{"compound": "Na2AlGaS4", "space_group": "I-42m", "method": "DFT (r2SCAN)", "ΔE_f [eV atom⁻¹]": -1.25}
{"compound": "Mo₆IrPt", "space_group": "Pm3̄, cubic", "method": "DFT (LDA)", "computed energy gap [eV]": 0.00}
{"compound": "argyrodite Li₆PO₅Cl", "method": "DFT (PBEsol)", "remark": "without LO-TO splitting", "ω_max(Γ) [cm-1]": 1018}
{"compound": "CsRbAgSb", "space_group": "Ama2, orthorhombic", "system": "-1.5% (001) biaxial strain", "method": "MN12-SX", "computed energy gap [eV]": 1.37}
{"compound": "TaVMoRh", "space_group": "F4̄3m, cubic", "method": "hybrid DFT (HSE06)", "density of states N(E) averaged over approximately E_F ± 0.2 eV [states/eV per atom]": 0.881, "average Fermi velocity [10⁵ m/s]": 3.038}
{"compound": "MgCd₃S₂Se₂", "space_group": "R3m, rhombohedral", "method": "PET-OMAD-S (machine-learned potential)", "volume per atom [Å3/atom]": 25.9}
{"compound": "SrAg₄Sb₂", "space_group": "R3̄m, rhombohedral", "method": "OFR2", "ΔE_f [eV atom⁻¹]": -0.33}
{"compound": "MoZnAl₂", "space_group": "I4̄m2, tetragonal", "method": "WC", "remark": "doubtful: the average over energy may be far from the value at the Fermi level itself, and can even change the other way", "density of states N(E) averaged over approximately E_F ± 0.2 eV [states/eV per atom]": 0.140}
{"compound": "Ti₄Zn", "space_group": "I4/mmm, tetragonal", "system": "+2.4% (100) biaxial strain", "method": "hybrid DFT (HSE06)", "lowest Γ-point phonon frequency excluding acoustic modes (imaginary reported as negative) [cm-1]": 141.9}
{"compound": "ScRhPt₂", "space_group": "P4/mmm, tetragonal", "method": "r²SCAN+rVV10", "volume per atom [Å3/atom]": 15.2}
{"compound": "CrNb₂CN₂", "space_group": "Immm, orthorhombic", "system": "-1.5% (010) biaxial strain", "method": "DFT (r2SCAN)", "remark": "doubtful", "ΔE vs. the undeformed cell [meV atom⁻¹]": 9.391}
{"compound": "BaSrFe₂O₆", "space_group": "Fm3̄m, cubic", "method": "WC", "density of states N(E) averaged over approximately E_F ± 0.2 eV [states/eV per atom]": 0.225, "spin polarization ratio near the Fermi energy [%]": -28.43, "largest atomic spin magnetic moment [μB]": 2.779}
{"compound": "TiTaMnIr", "space_group": "F4̄3m, cubic", "method": "DFT (PBEsol)", "ΔE_f [eV atom⁻¹]": -0.48}
{"compound": "Sn4SiGe3", "space_group": "P3m1", "method": "MS-B86bl", "density of states N(E) averaged over approximately E_F ± 0.2 eV [states/eV per atom]": 0.020}
{"compound": "SrCaO₂", "space_group": "P4/mmm, tetragonal", "method": "evGW@r²SCAN", "computed direct gap E_g,dir [eV]": 6.356}
{"compound": "Ta2NbMoP4", "space_group": "P3m1", "method": "r²SCAN+SOC", "volume per atom [Å3/atom]": 15.5}
{"compound": "BaAl₂O₄", "space_group": "Ama2, orthorhombic", "method": "DFT (LDA)", "remark": "doubtful: it includes the strain energy of another functional's geometry", "ΔE_f [eV atom⁻¹]": -3.36, "observed": "BaAl2O4 (P63): formation enthalpy = -2326 kJ/mol"}
{"compound": "VWO₅", "space_group": "Amm2, orthorhombic", "system": "using the RuWO₅ cell parameters", "method": "DFT (PBEsol)", "net magnetization [μB/atom]": 0.12}
{"compound": "AlGa3PAs2Sb", "space_group": "P1", "method": "SevenNet-0+D3(BJ) (machine-learned potential)", "longitudinal sound velocity v_l (polycrystalline) [km s⁻¹]": 4.543, "transverse sound velocity v_t of the polycrystalline aggregate [km s⁻¹]": 2.274, "Debye temperature from elastic wave velocities [K]": 265.9}
{"compound": "cassiterite (SnO₂)", "system": "sheared by +2.4% between the [001] and [110] axes", "method": "hybrid DFT (HSE06)", "mean distance to the closest neighbouring atom [Å]": 2.052, "shortest Sn–neighbor distance in the first coordination shell [Å]": 2.046, "longest Sn bond length in the first coordination shell [Å]": 2.074}
{"compound": "ZrSiC2", "space_group": "P3m1", "method": "AM05", "lowest Γ-point phonon frequency excluding acoustic modes (imaginary reported as negative) [cm-1]": 166.3}
{"compound": "Lu4SiGe3S4", "space_group": "I-42m", "method": "MACE-MPA-0 (machine-learned potential)", "bulk modulus B_0 [GPa]": 99}
{"compound": "Ca₄SSe₃", "space_group": "P4/mmm, tetragonal", "method": "DFT (r2SCAN)", "remark": "without LO-TO splitting", "ω_max(Γ) [cm-1]": 267}
{"compound": "LaCuAs", "space_group": "P6₃/mmc, hexagonal", "method": "PET-MAD-S 1.6 (machine-learned potential)", "remark": "without LO-TO splitting", "ω_max(Γ) [cm-1]": 204}
{"compound": "Mg₂ZnHgS₄", "space_group": "P4̄2m, tetragonal", "method": "DFT (r2SCAN)", "direction-averaged hole mass m_h (harmonic mean) [m_0]": 0.602}
{"compound": "In₂Ga₄P₃Sb₃", "space_group": "P3m1, trigonal", "method": "hybrid DFT (HSE06)", "computed energy gap [eV]": 0.32}
{"compound": "EuMnCoP2", "space_group": "I-4m2", "method": "DFT (r2SCAN)", "remark": "doubtful: it relaxed to a cell whose proportions differ from the given one's by over 8%", "density of states N(E) averaged over approximately E_F ± 0.2 eV [states/eV per atom]": 0.454, "spin polarization ratio near the Fermi energy [%]": 47.52, "largest atomic spin magnetic moment [μB]": 6.889}
{"compound": "Na₃LiSr₂O₄", "space_group": "Cm, monoclinic", "method": "r²SCAN+D3(BJ)-ATM", "average high-frequency dielectric constant": 3.111, "isotropically averaged refractive index n(λ → ∞)": 1.764}
{"compound": "Ta₃VPt₄", "space_group": "I4/mmm, tetragonal", "method": "hybrid DFT (HSE06)", "density of states N(E) averaged over approximately E_F ± 0.4 eV [states/eV per atom]": 0.401, "G_VRH [GPa]": 147.6, "E_VRH [GPa]": 374.5, "maximum zone-centre vibrational frequency of the computational cell [cm-1]": 233.7, "VPt–TaPt mixing energy (P4/mmm endmembers as reference) [meV atom⁻¹]": -8.880, "Poisson's ratio ν_H in the Hill approximation": 0.269}
{"compound": "V6IrAu", "space_group": "Pm-3", "method": "MACE-MPA-0 (machine-learned potential)", "lowest Γ-point phonon frequency excluding acoustic modes (imaginary reported as negative) [cm-1]": 80.97}
{"compound": "S", "space_group": "Cmme, orthorhombic", "system": "under 8 GPa", "method": "HSE06+D3", "longest S bond length in the first coordination shell [Å]": 1.847, "(V − V_0)/V_0 [%]": -28.87}
{"compound": "Ba2CdWO6", "space_group": "I4/m", "system": "at 4 GPa", "method": "hybrid DFT (HSE06)", "lattice parameter a [Å]": 5.828, "unit-cell parameter c [Å]": 8.327, "ρ [g cm⁻³]": 7.831, "mean distance to the closest neighbouring atom [Å]": 2.111, "shortest Cd–neighbor distance in the first coordination shell [Å]": 2.247, "longest Cd bond length in the first coordination shell [Å]": 2.256}